We ran HSE06//r²SCAN+rVV10 on the removal of one surface atom as ZnF2(g) on initially bare amorphous InGaZnO₄ surface after substitution of 2 F for each of 3.4 O atoms per nm² (1.16 nm² cell) (remark: not checked against measurements; a rebuilt layer, which a real surface needn't reach; an upper bound; one patch of a glass that a learned potential made) and found that its lowest removal energy found among the sites, with any ligands supplied by the surface is 3.29 eV. We ran r²SCAN+rVV10 on the removal of one surface atom as SiH4(g) on initially bare Si(111), with adatoms and rest atoms (2×2), after adsorbing 15.6 H per nm² (1.53 nm² cell) (remark: not checked against measurements; a rebuilt layer, which a real surface needn't reach; an upper bound) and found that its lowest removal energy found among the sites, with any ligands supplied by the surface is 0.80 eV. We ran rev-vdW-DF2//r²SCAN+rVV10 on the removal of one surface atom as AlO(g) on O-covered Al(100) at a coverage of 9.4 O atoms/nm², starting from the clean surface (1.27 nm² cell) (remark: not checked against measurements; a rebuilt layer, which a real surface needn't reach; an upper bound) and found that its lowest removal energy found among the sites, with any ligands supplied by the surface is 6.35 eV. When the removal of one surface atom as H2O(g) on hydroxylated rutile SnO2(110), with 4.7 terminal OH and 4.7 bridging OH per nm², after adsorbing 0.8 HCl per nm² (1.29 nm² cell) is calculated with RPBE//r²SCAN+rVV10 (remark: not checked against measurements; an upper bound; sensitive to the slab's thickness), the lowest removal energy found among the sites, with any ligands supplied by the surface is 0.32 eV. We ran rev-vdW-DF2//r²SCAN+rVV10 on the removal of one surface atom as HfF4(g) on initially bare amorphous HfO2, after adsorbing 5.0 HF per nm² (1.20 nm² cell) (remark: not checked against measurements; a rebuilt layer, which a real surface needn't reach; an upper bound; one patch of a glass that a learned potential made) and found that its lowest removal energy found among the sites, with any ligands supplied by the surface is 4.79 eV. When the removal of one surface atom as SiH(g) on Si0.5Ge0.5(100)-(2×1), with one H on each dimer atom, after adsorbing 6.5 O per nm² (1.23 nm² cell) is calculated with HSE06//r²SCAN+rVV10 (remark: not checked against measurements; a rebuilt layer, which a real surface needn't reach; an upper bound; one random arrangement of the alloy), the lowest removal energy found among the sites, with any ligands supplied by the surface is 6.42 eV. We ran rev-vdW-DF2//r²SCAN+rVV10 on the removal of one surface atom as NH3(g) on AlN(10-10), with one OH on each top Al and one H on each top N, after adsorbing 6.5 HF per nm² (0.93 nm² cell) (remark: not checked against measurements; a rebuilt layer, which a real surface needn't reach; an upper bound; the starting surface has a lower form) and found that its lowest removal energy found among the sites, with any ligands supplied by the surface is 0.46 eV. We ran r²SCAN+rVV10 on the removal of one surface atom as MoF(g) on Mo(110), with half a layer of O in threefold hollows (2×1), after adsorbing 14.3 F per nm² (1.12 nm² cell) (remark: not checked against measurements; a rebuilt layer, which a real surface needn't reach; an upper bound) and found that its lowest removal energy found among the sites, with any ligands supplied by the surface is 5.66 eV. When the removal of one surface atom as Cu(g) on Cl-covered Cu(100) at a coverage of 7.9 Cl atoms/nm², starting from the clean surface (1.01 nm² cell) is calculated with r²SCAN+rVV10 (remark: not checked against measurements; an upper bound), the lowest removal energy found among the sites, with any ligands supplied by the surface is 4.44 eV. We ran rev-vdW-DF2//r²SCAN+rVV10 on the removal of one surface atom as H2O(g) on originally bare (10-10) face of wurtzite-type ZnO after uptake of 3.0 HBr molecules per square nanometer (1.34 nm² cell) (remark: not checked against measurements; an upper bound) and found that its lowest removal energy found among the sites, with any ligands supplied by the surface is 2.90 eV. When the removal of one surface atom as H2O(g) on originally adsorbate-free amorphous Al₂O₃ following an uptake of 7.2 HF per nm² (1.11 nm² cell) is calculated with r²SCAN+rVV10 (remark: not checked against measurements; a rebuilt layer, which a real surface needn't reach; an upper bound; one patch of a glass that a learned potential made), the lowest removal energy found among the sites, with any ligands supplied by the surface is 2.28 eV. We ran rev-vdW-DF2//r²SCAN+rVV10 on the removal of one surface atom as GeF2(g) on germanium (100) surface, initially bare with p(2×2) buckled dimers, after adsorption of 4.7 × 10¹⁴ HF molecules/cm² (1.28 nm² cell) (remark: not checked against measurements; a rebuilt layer, which a real surface needn't reach; an upper bound) and found that its lowest removal energy found among the sites, with any ligands supplied by the surface is 1.64 eV. We ran rev-vdW-DF2//r²SCAN+rVV10 on the removal of one surface atom as InCl3(g) on initially clean bixbyite In₂O₃(111) with 3.4 O atoms per nm² each replaced by 2 Cl (1.78 nm² cell) (remark: not checked against measurements; a rebuilt layer, which a real surface needn't reach; an upper bound) and found that its lowest removal energy found among the sites, with any ligands supplied by the surface is 4.03 eV. When the removal of one surface atom as H2O(g) on rearranged clean β-Ga₂O₃(010) + 2.9 adsorbed HBr per nm² (1.37 nm² cell) is calculated with r²SCAN+rVV10 (remark: not checked against measurements; an upper bound), the lowest removal energy found among the sites, with any ligands supplied by the surface is 2.08 eV.